When As incorporated in place of trivalent Si (bonded to three C) near the interface between SiO2 and basal-plane 4H-SiC (d = 0.8 Å into 4H-SiC, interface 1: SiO2/Si-face 4H-SiC(0001)) is calculated with hybrid DFT (HSE06) (remark: one site in one model), the net spin moment of the cell at charge +1 is 1 μ_B, the distance from the As atom to its nearest bonded neighbor, C, in the +1 charge state is 1.925 Å, the IAO partial charge on As (charge state +1) is 0.93 e and the Hirshfeld spin moment of the As atom carrying the most spin, charge state +1 is 0.47 μ_B.
We ran hybrid DFT (HSE06) on an N vacancy plus O close to the interface between SiO2 and a polar face of Al0.25Ga0.75N (depth 1.3 Å in Al0.25Ga0.75N from interface 1 between metal-polar (0001) Al0.25Ga0.75N and SiO2) (remark: one site in one model) and found that its net spin moment of the cell at charge -1 is 0.00 μ_B, its distance from the O atom to its nearest bonded neighbor, Al, in the -1 charge state is 1.853 Å and its IAO partial charge on O (charge state -1) is -0.78 e.